Calculated properties

ferroelectric orthorhombic hafnium oxide, (Ti_Hf–Si_Hf) defect complex, charge state +1, total spin 1/2, approximate point group C1 by r2SCAN on HSE06 geometries (remark: a lower, rearranged state exists; the electron may be partly the host's own) -> total net spin on hafnium atoms -0.01 electrons, total net spin on oxygen atoms 1.03 electrons, total net spin on silicon atoms -0.01 electrons, total net spin on titanium atoms 0.00 electrons
ordered Hf0.5Zr0.5O2 (space group Pc), (Y_Hf–N_O) defect complex, polar orthorhombic, layer-by-layer Hf/Zr ordering on (001), defect charge +3, total spin 1/2, O site (nearest neighbors: 2 Hf + 1 Zr, avg. 2.11 Å), defect point group ≈ C1 by PBEsol on HSE06 geometries -> total net spin on hafnium atoms 0.01 electrons, total net spin on nitrogen atoms 0.48 electrons, total net spin on oxygen atoms 0.46 electrons, total net spin on yttrium atoms 0.03 electrons, total net spin on zirconium atoms 0.03 electrons